DFT results

According to r²SCAN, an O atom (bonded to 1 In, 1 Ga and 1 Zn; 2.97 Å from the defect) at an O vacancy (charge +2; the missing O was bonded to 2 Ga and 1 Zn; nearest metals Zn at 1.9 Å, Ga at 2.1 Å, Ga at 2.7 Å, In at 3.6 Å and Ga at 3.8 Å) in amorphous InGaZnO$_{4}$ (remark: not checked against measurements; a learned potential made the glass; includes a lasting rearrangement of the glass; without the cell's charged background, about 0.2 eV higher per unit of positive charge; with the core hole its sign may differ) has an initial-state O 1s core-level shift (CLS) from the mean O binding energy in the defect-free film of -0.20 eV and a change in the atom's initial-state O 1s binding energy on introducing the defect of -0.03 eV.